Task: estimate the rev-vdW-DF2 result for the band of the Si-O stretch of O bonded to Ru and Si (one mode per cell) at the reacting site after the step O-H* + RuCpEt(CO)2 → O-Ru(C5H5)(CO)2* + C2H6 on α-cristobalite SiO$_2$(101) with a single-silanol density of 4.9 nm⁻² (simulation cell of 1.6 nm²) (remark: the product may have lower forms).
Answer: average interatomic distance in the bonds that stretch 1.615 Å

Q: What does r2SCAN meta-GGA give for the $\mathrm{B_{Si}}$–$\mathrm{V_{O}}$ complex in hafnium orthosilicate in I4$_1$/amd (Cs-symmetric defect, net charge 0)?
A: The ⟨d(B–O)⟩ over 3 O neighbors of the defect B is 1.394 Å and the net spin magnetic moment is 1 Bohr magnetons.

Q: What does DD-r²SCAN give for the $\mathrm{Pt_{Si}}$–$\mathrm{C_{i}}$ complex in elemental silicon (M$_{tot}$ = 0 μ_B at q = 0, M$_{tot}$ = 1 μ_B at q = -1, metastable state at q = -1) (remark: the same atoms are lower as another defect; the spin is unsure)?
A: The ΔQ (0/-1) is 0.97 amu^½ Å and the largest single-atom relaxation between charge states 0 and -1 is 0.06 Å.

Task: estimate the rev-vdW-DF2 result for the transition state for diffusion of O into the Mo/Si-terminated tetragonal MoSi2(110) surface (O coverage 1.9 atoms/nm², between the most stable subsurface sites at depths of up to 2.15 Å and 2.15–4.3 Å).
Answer: O height above the topmost atoms of the clean surface -2.99 Å, closest oxygen–silicon contact distance 1.86 Å, closest oxygen–molybdenum contact distance 2.02 Å and Bader charge of the oxygen atom -1.65 e

Q: What does LAK on r²SCAN geometries give for GaAlAs$_2$ (P-4m2) doped with selenium to 3.4×10²⁰ cm⁻³ (1.56% of the arsenic sites) (ordered alloy, periodically repeated neutral dopants, lattice constants fixed at the undoped r2SCAN values, no SOC) (remark: the same calculation in HSE06 missed its lab check)?
A: The computed change in E$_g$ on adding as many electrons to the undoped host in jellium is -0.002 eV.

Task: estimate the r²SCAN ΔSCF on r²SCAN+rVV10 geometries result for a Si atom (in C2H6FSi; bonded to F and 2 C, and to 2 Mo of the surface) of reacted SiMe3F (split into C2H6FSi (on Mo) and CH3 (on Mo)) on bare Mo(110) (coverage 0.89 per nm²) (remark: its lab check passed, but had no case like this; other products may be lower).
Answer: Si 2p3/2 binding energy (referenced to the Fermi level, calibrated to one measured line) 100.58 eV

Q: What does RPBE on r²SCAN+rVV10 geometries give for a slab of Pca2_1 Hf$_{0.5}$Zr$_{0.5}$O$_2$(111) in contact on both sides with the (111) surface of short-circuited rhodium electrodes (6 cation planes thick, ordered alloy, fcc Rh strained to fit the film, abrupt single-domain model, polarization counted from cubic fluorite, with 1 O added for each outermost cation at its top interface, polarized away from the top interface) (remark: not checked against measurements)?
A: The top-contact Schottky barrier for electrons minus that of the stoichiometric contact is 0.65 eV.

Task: estimate the r²SCAN with HSE06 band edges result for a $\mathrm{Mo_{i}}$ center in Al$_7$ScN$_8$ in Cm (atomically ordered alloy) (remark: a lower state may be missing; less sure for a partly filled d or f shell; a charge may not be stable; the host's gap may be too narrow).
Answer: charge-state transition level (−/3−) referenced to the VBM 5.21 eV and charge-state transition level (−/3−) under the CBM 0.14 eV

Task: estimate the CCSD(T)//ωB97X-D3(BJ) result for the gas-phase dissociation CuCp(NH3) → Cu(NH3) + Cp (remark: not checked against measurements).
Answer: bond dissociation energy (BDE) at 0 K 3.65 eV

Task: estimate the HSE06 on r²SCAN geometries result for the P63mc phase of GaN incorporating 1.2×10²¹ Hf atoms per cm³ in place of 2.78% of its Ga atoms (non-SOC calculation, ordered array of neutral impurities, host at its undoped r2SCAN lattice constants) (remark: not checked against measurements).
Answer: folding-corrected band slope dE/dk at the Fermi surface relative to the undoped band's 1.01, spectral weight of the unfolded band at the Fermi surface 97 %, fraction of the band's weight on hafnium at the Fermi surface 1.4 % and projected weight of the undoped band on the atom to be replaced, at the Fermi surface 1.0 %

Q: What does rev-vdW-DF2 give for an ordered monolayer of the alcohol C10H5F17O (R-OH → RO* + ½ H2, R = 1H,1H,2H,2H-perfluorodecyl) on unmodified iridium (111) (coverage 3.14 molecules nm⁻², 2 per surface cell) (remark: this kind of calculation missed its lab check; such tilts were far too large)?
A: The mean tilt angle θ of the tails relative to the surface normal is 39.5 degrees.

Task: estimate the r2SCAN meta-GGA result for a Ga atom (bonded to 4 O; 3.55 Å from the defect) at an O vacancy holding one H (charge +1; as H on metal; the missing O was bonded to 1 In and 2 Ga; nearest metals Ga at 1.9 Å, Ga at 1.9 Å, In at 2.4 Å, In at 3.4 Å and Ga at 3.5 Å) in amorphous In-Ga oxide (In:Ga = 1:1) (remark: such values missed their lab check; a learned potential made the glass).
Answer: ⁷¹Ga C_Q -25.3 MHz and quadrupole asymmetry parameter η 0.87

Q: What does r²SCAN on HSE06 geometries give for Cr on Hf's site in HfZrO4 in Pc (polar orthorhombic phase, Hf and Zr in alternate (001) planes, charge +1, spin 1/2, about C1 symmetry, nucleus: O with 1 Cr at 1.83 Å, 1 Hf at 2.09 Å and 1 Zr at 2.24 Å, 1.83 Å from the atom with the most spin) (remark: may be spin-contaminated)?
A: The electric quadrupole interaction constant eQV_zz/h of O-17 is -3.60 MHz and the Voronoi atomic spin population ρ is 0.003 electrons.

Q: What does HISS give for Rh on Mg's site in MgO in Fm-3m (net spin 0 μB at charge +1 and 1 μB at charge 0)?
A: The ΔQ (+1/0) is 1.57 amu^½ Å and the largest single-atom relaxation between charge states +1 and 0 is 0.22 Å.

Q: What does PBEsol on r²SCAN geometries give for beryllium diffusion by exchange with a vacancy in molybdenum monophosphide in P$\bar{6}$m2 (replacing molybdenum, with a molybdenum-site vacancy as its partner) (remark: the same calculation in r2SCAN missed its lab check; a structure wasn't relaxed in its final electronic state; an upper bound)?
A: The activation energy for diffusion with a frozen-in vacancy concentration is 3.74 eV.

Task: estimate the DFT (PBEsol) result for Pca2₁ HfO$_2$ with Y on 6.25% and Nb on 6.25% of the cation sites (ε = 0% (biaxial), (001) film, Hf$_{28}$Y$_2$Nb$_2$O$_{64}$ SQS supercell, uniform P reversal, spacer and polar layers trading places) (remark: not checked against measurements).
Answer: energy difference between the reversed and initial states at fixed dopant positions -1.4 meV per formula unit and half of the polarisation reversal 2P_s along the c-axis 54.0 μC/cm2

Task: estimate the HSE06 ΔSCF on r²SCAN geometries result for the O atom (of those within 4 Å) whose 1s level changes most at interstitial H (charge -1) in a-InGaZnO (In:Ga:Zn = 4:1:1) (remark: not checked against measurements; a learned potential made the glass; without the cell's charged background, about 0.2 eV higher per unit of positive charge; some sites aren't minima in HSE06; some sites include a lasting rearrangement of the glass; most sites probably have a lower form).
Answer: average O 1s chemical shift for oxygen bonded to 3 In (3 sites, relative to the mean oxygen binding energy in the defect-free film) -0.31 eV, average O 1s chemical shift for oxygen bonded to 4 In (4 sites, relative to the mean oxygen binding energy in the defect-free film) -0.20 eV and site-averaged oxygen 1s core-electron binding energy shift (ΔCEBE) for the 3 sites bonded to 1 indium and 2 gallium atoms, relative to the oxygen mean in the defect-free film 0.36 eV

Q: What does HSE06 on r²SCAN geometries give for an H atom (neighbours In at 2.02 Å (which has 4 O), In at 2.04 Å (4 O), In at 2.33 Å (5 O); nearest O at 2.53 and 2.58 Å) at an O vacancy holding one H (charge +1; as H on metal; the missing O was bonded to 4 In; nearest metals In at 2.1 Å, In at 2.3 Å, In at 2.3 Å, In at 2.5 Å and In at 3.1 Å) in amorphous In-Ga-Zn oxide (In:Ga:Zn = 3:1:1) (remark: such values missed their lab check, which had only other elements; a learned potential made the glass)?
A: The C_Q (e²qQ/h) of ²H is -0.024 MHz and the quadrupole asymmetry parameter η is 0.84.

Task: estimate the binary-encounter-Bethe (BEB) theory on G0W0 levels//ωB97X-D3(BJ) result for gaseous PtF5 (name: platinum pentafluoride) (remark: not checked against measurements).
Answer: k$_{iz}$ (Maxwellian, T$_e$ = 2 eV) 3.2e-17 m³/s, k$_{iz}$ (Maxwellian, T$_e$ = 3 eV) 5.3e-16 m³/s, k$_{iz}$ (Maxwellian, T$_e$ = 5 eV) 5.9e-15 m³/s and k$_{iz}$ (Maxwellian, T$_e$ = 10 eV) 4.6e-14 m³/s

Task: estimate the r2SCAN meta-GGA result for the $\mathrm{Be_{Al}}$–$\mathrm{Si_{Al}}$ complex in aluminium arsenide (charge 0, Cs symmetry, local vibrational mode: the 3rd highest of 3) (remark: may lie within the host's longitudinal optical band).
Answer: mode kinetic energy fraction on the defect Be 0.72, mode kinetic energy fraction on the defect Si 0.06 and displacement angle θ relative to ⟨110⟩ (defect Be) 17 degrees

Task: estimate the HSE06 ΔSCF on r²SCAN geometries result for an In atom (neighbours O at 2.08, 2.10, 2.12 and 2.15 Å; H at 1.98 Å; nearest metal Zn at 2.82 Å; 1.98 Å from the defect) at an O vacancy holding one H (charge +1; as H on metal; the missing O was bonded to 2 In, 1 Ga and 1 Zn; nearest metals In at 2.0 Å, In at 2.1 Å, Ga at 2.7 Å, Zn at 2.9 Å and Zn at 3.0 Å) in a-InGaZnO (In:Ga:Zn = 3:2:1) (remark: not checked against measurements; a learned potential made the glass; without the cell's charged background, about 0.2 eV higher per unit of positive charge).
Answer: In 3d XPS binding energy shift vs. the mean over In atoms in the defect-free film -0.25 eV

Q: What does r²SCAN molecular dynamics give for the recoil ejection of Hf from the surface of hydroxylated monoclinic HfO$_2$($\bar{1}$11) (2.3 terminal and 2.3 bridging OH per nm²) with OH replaced by Br at 0.8 per nm² (kick along the outward normal to the Hf atom, which has 6 Hf-O and 1 Hf-Br bonds to the surface and lies 2.12 Å below the highest atom, 1.31 nm² cell at 0 K, one trajectory after a recoil of 22.12 eV, the departing fragment being the kicked atoms with any ligands that hung on them, less any that have broken away)?
A: The backward pull on the departing fragment at 147.75 fs is -0.48 eV/Å, the backward pull on the departing fragment at 203.33 fs is 0.49 eV/Å and the backward pull on the departing fragment at 245.93 fs is 1.11 eV/Å.

Task: estimate the r²SCAN on HSE06 geometries result for the $\mathrm{Ga_{As}}$–$\mathrm{S_{As}}$ complex in gallium(III) arsenide (charge state +1, S = 1, approximately Cs symmetry) (remark: the ground state is unsure).
Answer: total spin-up minus spin-down population of the As atoms 0.84 electrons, total spin-up minus spin-down population of the Ga atoms 1.15 electrons and total spin-up minus spin-down population of the S atoms 0.00 electrons

Q: What does ωB97M-V//r²SCAN+rVV10 give for the etch reaction LaF3(s) + CF3COOH(g) → LaF2(CF3COO)(g) + HF(g) of bulk crystalline LaF$_3$ in P-3c1 (remark: only r2SCAN+rVV10 has a lab check's verdict)?
A: The total reaction energy per atom removed is 4.42 eV.